| Crystal | Symmetry | Case | Theory | Remark | Energy of formation [eV] |
|---|---|---|---|---|---|
| VCr3 | P4/mmm, No. 123 | neutral vanadium vacancy defect, 32-atom cell, V-rich | PBEsol | - | 4.05 |
| Ti2V2CrC5 | R3m, No. 160 | neutral C vacancy defect (next to 3 Cr and 3 V), 40-atom cell, from the pure elements | MACE-MPA-0 (machine-learned potential) | - | -1.04 |
| VW5N6 | P-6m2, No. 187 | neutral W vacancy defect (site 3 of 3), 48-atom cell, from the pure elements | optB88-vdW | doubtful: it includes the strain energy of another functional's geometry | -1.09 |
| In2AlAs3 | P21 | neutral As interstitial, 48-atom cell, from the pure elements | PBEsol | doubtful | 2.72 |
| Ta2VW3 | P4/mmm, No. 123 | neutral W vacancy defect (14-fold site), 24-atom cell, from the pure elements | HSE06 | doubtful: it includes the strain energy of another functional's geometry | 3.87 |
| Nb14WFe | P4/mmm, No. 123 | neutral Nb vacancy defect (site 5 of 5), 32-atom cell, from the pure elements | PBEsol | - | 3.23 |
| Ca2CuN2 | I4/mmm | neutral Ca vacancy, 25-atom cell, from the pure elements | HSE06 | doubtful: it includes the strain energy of another functional's geometry | 6.24 |
| Ba2Pd3AgSb4 | P-4m2 | neutral Sb vacancy (site 1 of 3), 30-atom cell, from the pure elements | r2SCAN | - | 1.31 |